TiTcO4 (titanium technetium oxide) (P-42_1m) by r2SCAN+U => crystal density 5.39 g/cm³, formation energy with respect to competing phases 6 meV/atom
GeSi2P4 (C2/m) by r2SCAN+rVV10 => crystal density 2.74 g/cm³, formation energy with respect to competing phases 64 meV/atom, atomisation energy per atom 4.07 eV/atom
Zr3BN5 (Pmmm) by r²SCAN => crystal density 4.55 g/cm³, formation energy with respect to competing phases 220 meV/atom, atomisation energy per atom 6.74 eV/atom
Sr2LaScO5 (strontium lanthanum scandium oxide) (P2_1) by r²SCAN => crystal density 5.22 g/cm³, formation energy with respect to competing phases 45 meV/atom, atomisation energy per atom 6.27 eV/atom
MgTaO3 (magnesium tantalum oxide) (P-1), spin-unpolarized by r²SCAN => crystal density 7.55 g/cm³, atomisation energy per atom 6.52 eV/atom
AlHf3N5 (aluminum hafnium nitride) (C2/m) by r²SCAN => crystal density 9.40 g/cm³, formation energy with respect to competing phases 18 meV/atom, atomisation energy per atom 6.98 eV/atom
Zn4BeO5 (P21) by r²SCAN => crystal density 5.51 g/cm³, formation energy with respect to competing phases 28 meV/atom
Al2MoO6 (aluminum molybdenum oxide) (P4_2/mcm) by r²SCAN => crystal density 4.48 g/cm³, formation energy with respect to competing phases 161 meV/atom, atomisation energy per atom 5.93 eV/atom
FeMo3O6 (iron molybdenum oxide) (Iba2) by r2SCAN+U => crystal density 6.09 g/cm³, formation energy with respect to competing phases 96 meV/atom
AlSnAsO4 (Pnma) by r2SCAN+rVV10 => crystal density 5.22 g/cm³, formation energy with respect to competing phases 117 meV/atom, atomisation energy per atom 5.17 eV/atom
NaFeGa4O8 (sodium iron gallium oxide) (Pm) by r2SCAN+U => crystal density 5.41 g/cm³, formation energy with respect to competing phases 16 meV/atom
Mn2Co4AlSi (P4/mmm) by r²SCAN => crystal density 7.50 g/cm³, formation energy with respect to competing phases -14 meV/atom, atomisation energy per atom 4.64 eV/atom, D(EF) 0.37 per eV per atom
Cu15Fe3Sc16AlTiO38N (Cm) by r2SCAN+U => crystal density 4.57 g/cm³, formation energy with respect to competing phases 48 meV/atom
Mn4N3 (manganese nitride) (P4/mmm) by r²SCAN => crystal density 6.12 g/cm³, formation energy with respect to competing phases 17 meV/atom, atomisation energy per atom 4.47 eV/atom, D(EF) 0.32 per eV per atom
Nb3CrMn2C (niobium chromium manganese carbide) (Fd-3m) by r²SCAN => crystal density 7.58 g/cm³, atomisation energy per atom 5.49 eV/atom, D(EF) 0.646 per eV per atom
W2Al4Si (tungsten aluminum silicide) (C2/m) by r²SCAN => crystal density 8.22 g/cm³, atomisation energy per atom 5.19 eV/atom, D(EF) 0.01 per eV per atom